- ordered W0.75Mo0.25O3 (P4mm, No. 99), +0.75% equibiaxial strain in (001): DFT (PBEsol) mean in-plane normal stress in the tension-positive convention 3.413 GPa